According to DFT (r2SCAN), the pair of off-center substitutional C atoms on Ni sites in NiSi (Pnma, #62) (MnP type structure, 96-site supercell, 1.56 Å apart, on lattice sites 2.65 Å apart, sharing no host neighbours, one C beside 3 Si, one C beside 3 Si and 1 Ni) has a displacement of C off the lattice site (the lower of its 2 distinct values) of 0.71 Å and a displacement of C off the lattice site (the higher of its 2 distinct values) of 1.66 Å.